First-principles data

Task: estimate the vdW-DF-cx result for TaMoSe2Te2 (P-6m2) ((0001)-plane biaxial strain: +3.6%, cell clamped out of plane).
Answer: calculated band gap E_g 0.00 eV